Calculated properties

Compound & Case & Method & Remark & NQCC C_Q for ¹⁷O [MHz] & η$_{Q}$ \\
\hline
underdense amorphous InGaZnO$_{4}$ of density 4.75 g/cm³ & O atom (bonded to 1 Ga and 3 Zn; 3.85 Å from the defect) at an O vacancy holding two H (charge +2; as one H on metal and a hydroxyl; the missing O was bonded to 2 In and 1 Ga; nearest metals Ga at 1.7 Å, In at 2.0 Å, In at 2.4 Å, Ga at 3.3 Å and Zn at 3.8 Å) & r²SCAN & such values missed their lab check; a learned potential made the glass & -3.18 & 0.20 \\